First-principles data

We ran AM05 on N_i× in orthorhombic InCa3N3 (space group Cmcm) (28-atom cell) (remark: doubtful: the result may have an error that comes from the set-up or the analysis) and found that its largest local magnetic moment (spin contribution) is 0.169 μ_B.

When antifluorite CoLi6O4 is calculated with LDA+U, the largest local magnetic moment (spin contribution) is 2.536 μ_B.